First-principles data

## Fe2B/GaN (0001) Schottky contact
r2SCAN with HSE06 band edges results
remark: this method failed its lab check
φ_Bn: 1.31 eV
φ_Bp: 1.84 eV

## amorphous Al0.6Ta0.4O1.9 on monolayer WSe2
r2SCAN with hybrid band edges results
remark: a learned potential made the glass; this method failed its lab check
electron tunneling barrier: 0.874 eV
hole tunneling barrier: 3.851 eV